First-principles data

formula & symmetry & method & volume [Å³ per atom] \\
\hline
LiZr2RuS6 & #148 & r²SCAN+rVV10 & 19.8 \\